First-principles data

We ran MACE-MPA-0 (machine-learned potential) on intermetallic Ta3Cr4 (I4/mmm) and found that its lowest q = 0 optical phonon frequency ν_opt (minus sign if imaginary) is 59.81 cm⁻¹.

When Ti6CoPd (I4/mmm) is calculated with DFT-HSE06, the lowest q = 0 optical phonon frequency ν_opt (minus sign if imaginary) is 125.7 cm⁻¹.

When intermetallic Hf3Mn4Al (R-3m) is calculated with PET-OMat-S (machine-learned potential), the lowest q = 0 optical phonon frequency ν_opt (minus sign if imaginary) is 101.3 cm⁻¹.

When LuOH (R-3m) is calculated with DFT-PBEsol, the lowest q = 0 optical phonon frequency ν_opt (minus sign if imaginary) is 93.63 cm⁻¹.